DFT results

r2SCAN run on Sc₂Pt₇Al₁₂ (space group P6̄) finished: resistivity times mean free path along worst axis = 31.0 ×10⁻¹⁶ Ω m²
r2SCAN run on Ta2MnPd8 (space group C2/m) finished: energy of formation = -0.4 eV/atom
r2SCAN run on La₃Rh₂Zn₉ (space group Immm) finished: colour CIELAB (L*) = 81, colour CIELAB (a*) = 1, colour CIELAB (b*) = 4, colour CIELAB (C*) = 4
r2SCAN run on La₅Sc₄Ga₄ (space group I4/m) finished: mean Bader charge (La) = 1.01 e, mean Bader charge (Sc) = 1.00 e, mean Bader charge (Ga) = -2.20 e
r2SCAN run on Si₂BAs (space group I4̄2d) finished: shear modulus = 95.5 GPa, Young's modulus = 224 GPa, Poisson ratio = 0.17, density = 3.63 g/cm³, hydrostatic bulk modulus = 113 GPa, universal anisotropy index = 0.24
r2SCAN+rVV10 run on C8H26Br6O4S4Te (space group P-1) finished: electron density of states mass = 5.9 m_e, effective density of conduction states at 300 K = 3.6e+20 per cm³, distance to the next conduction band = 0.03 eV, hole mass = 12 m_e, hole density of states mass = 8.4 m_e, effective density of valence states at 300 K = 6.1e+20 per cm³
r2SCAN run on SrNi₃In₂ (space group P6/mmm) finished: permittivity at 633 nm (ε1) = -5.5, permittivity at 633 nm (ε2) = 8.4
r2SCAN run on Sr₂NpHfS₆ (space group P2₁/c) finished: energy above hull = 9 meV/atom, cohesive energy = 5.31 eV/atom, density = 5.23 g/cm³, formation energy with spin-orbit coupling = -2.102 eV/atom
r2SCAN+rVV10 run on Li₃NpCl₈ (space group R3̄m) finished: mean Bader basin volume (Li) = 3.7 Å³, mean Bader basin volume (Np) = 16.8 Å³, mean Bader basin volume (Cl) = 31.3 Å³
r2SCAN run on NaBa3Gd3Si6O20 (space group Ama2) finished: electrons per atom (filled shells, Ba 5p) = 5.9, band centre from the valence band top (filled shells, Ba 5p) = -10.03 eV, electrons per atom (filled shells, Gd 5d) = 1.1, band centre from the valence band top (filled shells, Gd 5d) = -2.42 eV, electrons per atom (filled shells, Gd 4f) = 7.1, band centre from the valence band top (filled shells, Gd 4f) = -1.79 eV
HSE06 run on Nb2TeS3 (space group Pm) finished: calculated band gap = 0.6 eV
r2SCAN+rVV10 run on KGdGeSe₄ (space group P2₁) finished: mean electron mass = 1.20 m_e